First-principles data

We ran ωB97X-D3(BJ) on the transition state of the gas-phase reaction RuO4 + Si(NH2)(OSiH3)3 → RuO3(NHSi(OSiH3)3)(OH) (singlet path; second reactant: a molecular model of an amino group on oxide; surface modeled: silicon oxynitride) (remark: spin-contaminated) and found that its magnitude of the imaginary vibrational frequency is 1400 cm^-1, its q$_{Hirshfeld}$ (first reactant fragment) is 0.03 e and its magnitude of the net spin population on the first reactant's atoms is 0.15.